Simulation summary

formula & case & theory & remark & transition-state destabilisation relative to the clean surface, both energies referenced to the gas (positive = less stable) [eV] \\
\hline
reaction Ru(CH3)Cp(CO)2* → RuCp(CO)2* + CH3* on Ru(0001) precovered with 10.1 O per nm² & lateral cell area: 1.59 nm² & r2SCAN+rVV10//rev-vdW-DF2 & the same calculation in rev-vdW-DF2 missed its lab check on clean surfaces' barriers; it binds differently on the clean surface & 2.58 \\
loss of one Cl atom from adsorbed RhCl3 to the Rh(111) surface, leaving RhCl2* and Cl*, at a hydrogen precoverage of 11.9 atoms per nm² & in-plane cell area 1.01 nm² & rev-vdW-DF2 & this method missed its lab check on clean surfaces' barriers; the clean surface's value is doubtful & 1.04 \\
loss of one H atom from adsorbed (CH3)2NNH2 to the Ir(111) surface, leaving CH3N(CH2)NH2* and H*, at a NH precoverage of 7.8 per nm² & in-plane cell area 1.03 nm² & r2SCAN+rVV10//rev-vdW-DF2 & the same calculation in rev-vdW-DF2 missed its lab check on clean surfaces' barriers; the layer has a lower arrangement that the search missed; it binds differently on the clean surface & 1.86 \\
dissociation of SiH$_{3}$Cl* into SiH$_{3}$* and Cl* on the Si-terminated Mo$_{3}$Si(110) surface precovered with 8.9 Si atoms/nm² & lateral cell area: 1.35 nm² & RPBE//rev-vdW-DF2 & it binds differently on the clean surface & 1.39 \\
loss of one H atom from adsorbed (CH3)2NNH2 to the Mo(110) surface, leaving CH3N(CH2)NH2* and H*, at a C6H6 precoverage of 1.7 per nm² & in-plane cell area 1.75 nm² & RPBE//rev-vdW-DF2 & the clean surface's cell may differ in width & 0.51 \\
the reaction SiHCl3* → SiCl3* + H* on Co/Si-terminated CoSi(100) precovered with 8.5 Cl per nm² & 1.17 nm² cell & RPBE//rev-vdW-DF2 & the layer rearranges into a higher form than its reference, and a lower one may exist; it binds differently on the clean surface; the clean surface's value is doubtful & 3.75 \\
SiH$_{2}$I$_{2}$* → SiH$_{2}$I* + I* on Si-terminated C54-TiSi$_{2}$(111) with preadsorbed C$_{6}$H$_{6}$ at 1.7 nm⁻² & lateral cell area: 1.82 nm² & RPBE//rev-vdW-DF2 & the saddle has no imaginary mode on a rigid slab; the clean surface was searched harder than the layer; the clean surface's value is doubtful; the clean surface's cell may differ in width; the top lies below the separated reactants or products & -0.55 \\
the reaction Si2Cl6* → 2 SiCl3* on Si-terminated NbSi2(10-12) precovered with 16.9 Nb per nm² & 1.53 nm² cell & r2SCAN+rVV10//rev-vdW-DF2 & the same calculation in rev-vdW-DF2 missed its lab check on clean surfaces' barriers; the surface itself rearranges; the layer rearranges into a lower form than its reference; the layer is metastable; the clean surface's value is doubtful; only an estimate, as no saddle converged; a reactant or product has no intact minimum & -1.64 \\